{"formula": "Ni3Sb5Te", "sg": "P2/m", "xc": "r²SCAN", "average partial charge on nickel by Bader partitioning [e]": -0.22, "average partial charge on antimony by Bader partitioning [e]": 0.17, "average partial charge on tellurium by Bader partitioning [e]": -0.16}
{"formula": "BaSr19", "sg": "P4/mmm", "xc": "r²SCAN", "average partial charge on barium by Bader partitioning [e]": 0.47, "average partial charge on strontium by Bader partitioning [e]": -0.02}
{"formula": "Sc3AlO6", "sg": "R-3", "xc": "r²SCAN", "average partial charge on scandium by Bader partitioning [e]": 2.09, "average partial charge on aluminum by Bader partitioning [e]": 2.59, "average partial charge on oxygen by Bader partitioning [e]": -1.48}
{"formula": "Tc8N", "sg": "P-3m1", "xc": "r²SCAN", "average partial charge on technetium by Bader partitioning [e]": 0.17, "average partial charge on nitrogen by Bader partitioning [e]": -1.33}
{"formula": "AgZnIn", "sg": "P3m1", "xc": "r²SCAN", "average partial charge on silver by Bader partitioning [e]": -0.21, "average partial charge on zinc by Bader partitioning [e]": 0.12, "average partial charge on indium by Bader partitioning [e]": 0.09}
{"formula": "silicon ditelluride", "sg": "Ibam", "xc": "r2SCAN+rVV10", "average partial charge on silicon by Bader partitioning [e]": 0.90, "average partial charge on tellurium by Bader partitioning [e]": -0.45}
{"formula": "MnPd2Cu", "sg": "Fm-3m", "xc": "r²SCAN", "average partial charge on manganese by Bader partitioning [e]": 0.92, "average partial charge on palladium by Bader partitioning [e]": -0.53, "average partial charge on copper by Bader partitioning [e]": 0.15}
{"formula": "Rb2YbMgBi2", "sg": "P-4m2", "xc": "r2SCAN+rVV10", "average partial charge on rubidium by Bader partitioning [e]": 0.71, "average partial charge on ytterbium by Bader partitioning [e]": 1.26, "average partial charge on magnesium by Bader partitioning [e]": 1.39, "average partial charge on bismuth by Bader partitioning [e]": -2.04}